First-principles data

H-terminated Ge(100)-(2×1) (one H per dimer atom), etch step (*Ge)2(*GeH)Ge• + SF4(g) → (*Ge)2(*GeH)GeF + SF3(g) (the dangling bond taking F from SF4), supercell cross-section 1.28 nm² by r2SCAN+rVV10 (remark: not checked against measurements) → adsorption energy E_ads before reaction (negative = exothermic) -0.51 eV, energy of the adsorbed products relative to the separated reactants -1.21 eV
α-quartz SiO2(10-10) with 7.6 vicinal silanols per nm², etch step (*O)3SiF + H2O(g) → (*O)2SiF(OH) + *OH (H2O breaking the Si-O back bond), 1.31 nm² cell by r2SCAN+rVV10 (remark: not checked against measurements) → adsorption energy E_ads before reaction (negative = exothermic) -0.85 eV, E(product) − E(separated reactants) -0.34 eV, reaction energy at the most favourable site found (product relative to separated reactants) -0.49 eV
(2×1)-reconstructed Si₀.₅Ge₀.₅(100) surface with each dimer atom terminated by one chlorine atom, etch step (*Si)2SiCl2 + HCl(g) → (*Si)SiCl3 + *SiH (HCl breaking the Si-Si back bond; once the site has reacted with 1 HCl), central Si, starting bonds to Cl/Cl/Si/Si = 2.06/2.07/2.36/2.38 Å, dissociation of the 2.38 Å bond, 1.22 nm² per cell by r2SCAN+rVV10 (remark: not checked against measurements; includes the strain of a crowded layer; one random arrangement of the alloy) → adsorption energy E_ads before reaction (negative = exothermic) -0.18 eV, reaction energy at the most favourable site found (product relative to separated reactants) -0.75 eV
bare α-Al2O3(0001), reaction SiH(NMe2)3 → SiH(NMe2)2* + NMe2* (dissociative adsorption), 1.37 nm² cell by RPBE//r2SCAN+rVV10 (remark: not checked against measurements) → adsorption energy E_ads of the reactant (negative = exothermic) -0.27 eV, ΔE from the isolated reactants to the product at the lowest-energy site found -0.91 eV
rutile-structured GeO₂ (110) surface without adsorbates, etch step CF4(g) → CF3 (on 1 O) + F (on 1 Ge) (CF4 breaking its C-F bond), supercell cross-section 1.07 nm² by HSE06-D3(BJ)//r2SCAN+rVV10 (remark: not checked against measurements; sensitive to the slab's thickness) → adsorption energy E_ads before reaction (negative = exothermic) -0.29 eV, E(product) − E(separated reactants) -1.35 eV
4H-SiC(0001) with every top-layer Si capped by one H, reaction Si-H* + ZnEt2 → Si-ZnEt* + C2H6 (ligand exchange on a hydrogen-ended surface), slab area 0.98 nm² per cell by HSE06-D3(BJ)//r2SCAN+rVV10 with a ωB97M-V cluster correction (remark: not checked against measurements; on the hexagonally stacked one of this polytype's two terraces) → adsorption energy E_ads of the reactant (negative = exothermic) -0.52 eV, ΔE_rxn (separated reactants → separated products) -0.92 eV, ΔE (separated reactants → adsorbed products, before desorption) -1.16 eV, gaseous product desorption energy 0.24 eV
hydrogen-passivated silicon (111) surface, reaction GeCl4(g) + H* → GeCl3* + HCl(g) (exchange with a surface group; the two bonds swap partners) at a surface Si atom, periodic surface cell, 1.15 nm² by HSE06-D3(BJ)//r2SCAN+rVV10 (remark: not checked against measurements) → E_ads before reaction (negative = bound) -0.43 eV, ΔE_rxn from the separated reactants to the separated products -0.42 eV, reaction energy ΔE, separated reactants → adsorbed products (before desorption) -0.68 eV, product desorption energy 0.26 eV
H-covered InN(000-1), reaction CH3(g) + H* → CH4(g) (abstraction by a radical) at a surface N atom, H on three top atoms in four, 1.30 nm² cell by r2SCAN+rVV10 (remark: not checked against measurements) → E_ads before reaction (negative = bound) -0.22 eV, ΔE_rxn from the separated reactants to the separated products 0.02 eV, reaction energy ΔE, separated reactants → adsorbed products (before desorption) -0.17 eV, product desorption energy 0.19 eV
β-Si3N4(0001) with 6.0 NH2 and 6.0 NH per nm², reaction N-SiH2(NEt2)* + NH2 → N-SiH2(NEtCHMe)* + NH3 (hydrogen abstraction by a radical; following N-H* + SiH2(NEt2)2 → N-SiH2(NEt2)* + HNEt2; the grafted Si is bonded to one NH of the surface), 1.50 nm² cell by rev-vdW-DF2//r2SCAN+rVV10 (remark: not checked against measurements; no other adsorption site was searched) → adsorption energy E_ads of the reactant (negative = exothermic) -0.23 eV
otherwise hydrogen-terminated diamond(110), reaction H(g) + CH3* → CH4(g) (abstraction by a radical) at a surface C atom, H on an adjacent C, 1.07 nm² surface cell by r2SCAN+rVV10 (remark: not checked against measurements) → E_ads before reaction (negative = bound) -0.03 eV, ΔE_rxn from the separated reactants to the separated products -1.98 eV, reaction energy ΔE, separated reactants → adsorbed products (before desorption) -2.13 eV, product desorption energy 0.15 eV
hydroxylated wurtzite ZnO(10-10), with 3.0 terminal OH, 3.0 bridging OH and 3.0 H2O per nm², reaction O-H* + MoO2Cl2 → O-MoO2Cl* + HCl (first ligand exchange), slab area 1.34 nm² per cell by HSE06-D3(BJ)//r2SCAN+rVV10 (remark: not checked against measurements; includes a rearrangement of the surface; other bonds change too) → adsorption energy E_ads of the reactant (negative = exothermic) -1.43 eV
hydroxylated monoclinic HfO₂ (-111) with terminal and bridging OH densities of 2.3 and 2.3 nm⁻² respectively, reaction O-AlEt2* + H2O → O-AlEt(OH)* + C2H6 (co-reactant's ligand exchange; following O-H* + AlEt3 → O-AlEt2* + C2H6; the grafted Al is bonded to one O and one OH of the surface), slab area 1.31 nm² per cell by RPBE//r2SCAN+rVV10 (remark: not checked against measurements) → adsorption energy E_ads of the reactant (negative = exothermic) -0.76 eV, ΔE_rxn (separated reactants → separated products) -2.49 eV, E(separated products) − E(separated reactants) at the best site found -2.46 eV, ΔE (separated reactants → adsorbed products, before desorption) -2.20 eV, gaseous product desorption energy -0.29 eV
amorphous Ta₂O₅ with a surface OH concentration of 4.7 per nm², reaction O-Ta(NtBu)(NEt2)2* + H2O → O-Ta(NtBu)(NEt2)(OH)* + HNEt2 (co-reactant's ligand exchange; following O-H* + Ta(NtBu)(NEt2)3 → O-Ta(NtBu)(NEt2)2* + HNEt2; the grafted Ta is bonded to one O of the surface), periodic surface cell, 1.27 nm² by HSE06-D3(BJ)//r2SCAN+rVV10 (remark: not checked against measurements; one patch of a glass that a learned potential made; the starting surface has a lower form) → E_ads before reaction (negative = bound) -0.71 eV, ΔE_rxn from the separated reactants to the separated products -0.34 eV, reaction energy ΔE, separated reactants → adsorbed products (before desorption) -1.11 eV, product desorption energy 0.77 eV